{"formula": "amorphous indium gallium oxide with an atomic In:Ga ratio of 1:5", "case": "O atom (bonded to 1 In and 3 Ga at 1.89 to 2.26 Å), pristine structure from quench run 6", "xc": "r2SCAN with semicore states", "remark": "such values missed their lab check; a learned potential made the glass", "quadrupole coupling C_Q of ¹⁷O [MHz]": 3.38}
{"formula": "amorphous gallium zinc oxide with an atomic Ga:Zn ratio of 2:1", "case": "O atom (bonded to 2 Ga and 2 Zn; 2.98 Å from the defect) at an O vacancy holding one H (charge -1; as H on metal; the missing O was bonded to 3 Ga; nearest metals Ga at 1.2 Å, Ga at 1.8 Å, Ga at 2.8 Å, Ga at 2.9 Å and Zn at 3.5 Å)", "xc": "LAK on r2SCAN geometries", "remark": "such values missed their lab check; a learned potential made the glass; metals trap two of the electrons", "quadrupole coupling C_Q of ¹⁷O [MHz]": 2.07}
{"formula": "amorphous In-Zn oxide (In:Zn = 1:5)", "case": "O atom (bonded to 4 Zn; 3.54 Å from the defect) (the lower in coupling of 2 such) at interstitial H (charge +1; as a hydroxyl; nearest metals Zn at 2.3 Å, Zn at 2.3 Å, Zn at 2.6 Å, Zn at 2.6 Å and Zn at 2.7 Å)", "xc": "LAK on r2SCAN geometries", "remark": "such values missed their lab check; a learned potential made the glass", "quadrupole coupling C_Q of ¹⁷O [MHz]": 1.39}
{"formula": "non-crystalline In–Ga–Zn oxide with [In]:[Ga]:[Zn] = 2:3:1", "case": "O atom (bonded to 2 Ga and 2 Zn; 3.60 Å from the defect) at interstitial H (charge -1; as H on metal; nearest metals Ga at 1.9 Å, Ga at 2.0 Å, In at 2.0 Å, Zn at 2.6 Å and In at 3.3 Å)", "xc": "HSE06 on r2SCAN geometries", "remark": "such values missed their lab check; a learned potential made the glass; usually not the lowest form at this charge", "quadrupole coupling C_Q of ¹⁷O [MHz]": 1.68}
{"formula": "amorphous indium gallium oxide with an atomic In:Ga ratio of 2:1", "case": "O atom (bonded to 3 In and 1 Ga at 1.92 to 2.34 Å), pristine structure from quench run 4", "xc": "LAK on r2SCAN geometries", "remark": "such values missed their lab check; a learned potential made the glass", "quadrupole coupling C_Q of ¹⁷O [MHz]": 3.19}
{"formula": "non-crystalline In–Ga–Zn oxide with [In]:[Ga]:[Zn] = 1:4:1", "case": "O atom (bonded to 2 Ga and 2 Zn at 1.83 to 2.14 Å), pristine structure from quench run 5", "xc": "r2SCAN with semicore states", "remark": "such values missed their lab check; a learned potential made the glass", "quadrupole coupling C_Q of ¹⁷O [MHz]": -2.74}
{"formula": "amorphous In-Zn oxide (In:Zn = 1:2)", "case": "O atom (bonded to 4 Zn; 3.76 Å from the defect) at an O vacancy holding two H (charge +2; as one H on metal and a hydroxyl; the missing O was bonded to 1 In and 3 Zn; nearest metals Zn at 1.7 Å, In at 1.9 Å, Zn at 2.2 Å, Zn at 2.7 Å and In at 3.3 Å)", "xc": "HSE06 on r2SCAN geometries", "remark": "such values missed their lab check; a learned potential made the glass", "quadrupole coupling C_Q of ¹⁷O [MHz]": 2.00}
{"formula": "amorphous In-Zn oxide (In:Zn = 5:1)", "case": "O atom (bonded to 3 In; 3.33 Å from the defect) at interstitial H (charge -1; as H on metal; nearest metals In at 1.9 Å, In at 2.0 Å, In at 2.8 Å, Zn at 3.0 Å and In at 3.2 Å)", "xc": "LAK on r2SCAN geometries", "remark": "such values missed their lab check; a learned potential made the glass; usually not the lowest form at this charge; includes a lasting rearrangement of the glass", "quadrupole coupling C_Q of ¹⁷O [MHz]": 4.56}
{"formula": "amorphous gallium zinc oxide with an atomic Ga:Zn ratio of 5:1", "case": "O atom (bonded to 2 Ga and 1 Zn at 1.84 to 1.96 Å), pristine structure from quench run 6", "xc": "LAK on r2SCAN geometries", "remark": "such values missed their lab check; a learned potential made the glass", "quadrupole coupling C_Q of ¹⁷O [MHz]": 3.52}
{"formula": "amorphous Ga2O3", "case": "O atom (bonded to 3 Ga at 1.84 to 1.93 Å), defect-free, quenched sample 6", "xc": "r2SCAN with semicore states", "remark": "such values missed their lab check; a learned potential made the glass", "quadrupole coupling C_Q of ¹⁷O [MHz]": 5.38}
{"formula": "non-crystalline In–Ga–Zn oxide with [In]:[Ga]:[Zn] = 1:1:2", "case": "O atom (bonded to 1 In and 3 Zn at 1.93 to 2.13 Å), pristine structure from quench run 7", "xc": "LAK on r2SCAN geometries", "remark": "such values missed their lab check; a learned potential made the glass", "quadrupole coupling C_Q of ¹⁷O [MHz]": 1.90}
{"formula": "amorphous indium gallium oxide with an atomic In:Ga ratio of 1:2", "case": "O atom (bonded to 2 In and 1 Ga; 2.60 Å from the defect) at an O vacancy (charge +2; the missing O was bonded to 2 In and 1 Ga; nearest metals Ga at 2.0 Å, In at 2.1 Å, In at 2.5 Å, In at 3.0 Å and In at 3.2 Å)", "xc": "LAK on r2SCAN geometries", "remark": "such values missed their lab check; a learned potential made the glass", "quadrupole coupling C_Q of ¹⁷O [MHz]": 4.26}